DFT results

[r2SCAN meta-GGA] Cu2CdSiSe2S2 (C2, no. 5), (1 0 0) slab (remark: may be polar): γ_surf = 0.97 J/m^2
[r2SCAN meta-GGA] CdAl10O16 (R3m), (0001) surface: γ_surf = 1.24 J/m^2
[r2SCAN meta-GGA] Cd3(BO3)2 (P-1, no. 2), (0 1 1) slab: γ_surf = 0.62 J/m^2
[r2SCAN meta-GGA] MgIn2S4 (Imma, no. 74), (2 1 1) slab: γ_surf = 0.59 J/m^2
[r2SCAN meta-GGA] Nb6ReAu (Pm-3), (111) surface: γ_surf = 2.63 J/m^2
[r2SCAN meta-GGA] ZrBi2 (Pnnm, no. 58), (1 0 0) slab: γ_surf = 0.71 J/m^2
[r2SCAN meta-GGA] Sr2Pb(AsO4)2 (R-3m), (0001) surface: γ_surf = 0.67 J/m^2
[r2SCAN+rVV10] Mg2In2Te5 (C2, no. 5), (3 0 -2) slab: γ_surf = 0.47 J/m^2
[r2SCAN meta-GGA] Ru3AuAl4 (Pmmm, no. 47), (0 0 1) slab: γ_surf = 2.01 J/m^2
[r2SCAN+rVV10] Ag4SnSe5 (P2_1/c, no. 14), (0 0 1) slab: γ_surf = 0.28 J/m^2
[r2SCAN meta-GGA] hexagonal TaSi2, (22-43) slab: γ_surf = 2.23 J/m^2
[r2SCAN+rVV10] Mg3CdS4 (I-42m, no. 121), (1 0 3) slab: γ_surf = 0.90 J/m^2
[r2SCAN+rVV10] Nb5S4 (I4/m, no. 87), (1 2 0) slab (remark: perhaps lowered by a distortion): γ_surf = 1.33 J/m^2
[r2SCAN meta-GGA] tetragonal Fe2B (I4/mcm), (321) surface: γ_surf = 2.89 J/m^2
[r2SCAN meta-GGA] Hf3SnO8 (P2, no. 3), (1 0 -1) slab: γ_surf = 2.16 J/m^2
[r2SCAN meta-GGA] CuMg2GaS4 (Pmn2_1, no. 31), (1 2 0) slab: γ_surf = 0.57 J/m^2
[r2SCAN meta-GGA] monoclinic NaSbS2 (C2/c, no. 15), (0 0 1) slab: γ_surf = 0.23 J/m^2
[r2SCAN+rVV10] Sr5Au2O8 (I4/mmm, no. 139), (1 0 1) slab: γ_surf = 1.01 J/m^2
[r2SCAN meta-GGA] beta-TaON, (1 1 2) slab: γ_surf = 1.69 J/m^2
[r2SCAN meta-GGA] SrTm2S4 (Pnma, no. 62), (1 0 0) slab: γ_surf = 0.66 J/m^2
[r2SCAN meta-GGA] Hf3SiC (Cmcm, no. 63), (0 1 1) slab: γ_surf = 2.21 J/m^2
[r2SCAN meta-GGA] Mo3Mn3B8 (Pmm2, no. 25), (0 1 5) slab: γ_surf = 2.23 J/m^2
[r2SCAN+rVV10] Na2PdBr6 (P21/c), (010) surface: γ_surf = 0.24 J/m^2
[r2SCAN meta-GGA] CdGa10O16 (R3m), (10-11) surface (remark: may be polar): γ_surf = 1.22 J/m^2